* interstitial H near the interface of amorphous Al2O3 on amorphous InGa3Zn2O8, 4.0 Å into the amorphous InGa3Zn2O8 from interface 1, bonded to 1 O at charge +1, bonded to 1 Ga + 1 Zn at charge -1: r²SCAN (remark: one site in one model; one charge is only metastable; the glass itself may hold the carrier; includes a wider rearrangement of the stack; the same calculation in HSE06 missed its lab check) (+1/-1) charge transition level above the a-InGa<sub>3</sub>Zn<sub>2</sub>O<sub>8</sub> VBM 2.52 eV